Calculated properties

formula; symmetry; theory; result; experiment
Be₂Mg₂ON₂; R-3m; HSE06 hybrid DFT; calculated min. direct gap 5.43 eV; -
SnN₂O₆; P2₁; r²SCAN+rVV10; calculated min. direct gap 2.28 eV; -
TaRuNa₂O₆; P2₁/c; HSE06 hybrid DFT; calculated min. direct gap 1.86 eV; -
wurtzite-stannite MgCu₂SiS₄; -; HSE06 hybrid DFT; calculated min. direct gap 3.07 eV; band gap 3.2 eV (orthorhombic)
tungsten dinitride; P-6m2; HSE06 hybrid DFT; calculated min. direct gap 1.99 eV; -
Sc2SnS4; Pnma; r2SCAN meta-GGA; calculated min. direct gap 1.39 eV; -
In₂Tl₄TeSe₄; Cmc2₁; HSE06+D3; "calculated min. direct gap 1.60 eV; calculated E_g^SOC 1.38 eV; ρ_calc 7.42 g/cm3; decomposition energy (negative if stable) 62 meV per atom"; -
Be₄BC₂; R-3m; HSE06 hybrid DFT; calculated min. direct gap 1.29 eV; -
ilmenite-type CuVO3; R-3; HSE06 hybrid DFT; calculated min. direct gap 1.48 eV; -
AgZn3ScSe5; C2221; r²SCAN+rVV10; calculated min. direct gap 2.15 eV; -
SnAl₂CdAs₄; Pmn2₁; HSE06 hybrid DFT; calculated min. direct gap 1.49 eV; -
orthorhombic lanthanum orthoferrite; Pnma; HSE06 hybrid DFT; calculated min. direct gap 3.66 eV; -